{"compound": "Y3Co3Ga8", "space_group": "Immm", "method": "r2SCAN meta-GGA", "width of the hyperbolic range of photon energy [eV]": 0.00, "chroma C*": 2, "lightness L*": 78.2, "redness a*": 1, "yellowness b*": 1, "least plasma energy over polarisations [eV]": 1.66}
{"compound": "ThCoSn", "space_group": "P-62m", "method": "r2SCAN meta-GGA", "width of the hyperbolic range of photon energy [eV]": 0.00, "chroma C*": 2, "lightness L*": 78.4, "redness a*": 1, "yellowness b*": -2, "least plasma energy over polarisations [eV]": 1.58}
{"compound": "Ti5CN4", "space_group": "R-3m", "method": "r2SCAN meta-GGA", "width of the hyperbolic range of photon energy [eV]": 0.00, "chroma C*": 26, "lightness L*": 64, "redness a*": 23, "yellowness b*": 12, "least plasma energy over polarisations [eV]": 6.11}
{"compound": "Y2Zr3Si4", "space_group": "P41212", "method": "r2SCAN meta-GGA", "width of the hyperbolic range of photon energy [eV]": 0.00, "chroma C*": 2, "lightness L*": 73, "redness a*": 0.00, "yellowness b*": 2, "least plasma energy over polarisations [eV]": 1.51}
{"compound": "Co3AlSi5", "space_group": "Imm2", "method": "r2SCAN meta-GGA", "width of the hyperbolic range of photon energy [eV]": 0.00, "chroma C*": 13, "lightness L*": 64, "redness a*": 13, "yellowness b*": 3, "least plasma energy over polarisations [eV]": 5.20}
{"compound": "Sr5Sn3", "space_group": "I4/mcm", "method": "r2SCAN meta-GGA", "width of the hyperbolic range of photon energy [eV]": 0.00, "chroma C*": 1, "lightness L*": 77, "redness a*": -1, "yellowness b*": 0.0, "share of sunlight that a flat surface absorbs [%]": 56}
{"compound": "NiAuBi2", "space_group": "P-3m1", "method": "r2SCAN+rVV10", "width of the hyperbolic range of photon energy [eV]": 0.00, "chroma C*": 2, "lightness L*": 84.4, "redness a*": 0.00, "yellowness b*": -2, "least plasma energy over polarisations [eV]": 4.59}
{"compound": "Sc3SbTe2", "space_group": "R-3m", "method": "r2SCAN+rVV10", "width of the hyperbolic range of photon energy [eV]": 0.00, "chroma C*": 7, "lightness L*": 62, "redness a*": 6, "yellowness b*": -3, "least plasma energy over polarisations [eV]": 3.16}